First-principles data

* NbSe2IBr [P-1], sheet, 1 layer: r²SCAN+D3(BJ) cleavage energy 0.27 J/m²
* beta-K2SO4-type Ba2SiO4, substitutional niobium impurity at the silicon site, substituted fraction x = 1/4: HSE06 hybrid DFT theoretical widest gap near the Fermi level 3.324 eV, theoretical gap between filled and empty levels 1.757 eV, net spin moment of the cell 1 μB, largest spin moment on one atom 0.463 μB
* NbMo4Cr [P4/mmm]: HSE06 hybrid DFT (remark: doubtful: it includes the strain energy of another functional's geometry) formation energy 0.16 eV per atom
* La3Rh2 [R-3], substitutional hafnium impurity at the lanthanum site (4-fold site), substituted fraction x = 1/18: mBEEF density of states within about 0.4 eV of the Fermi level 0.808 states/eV per atom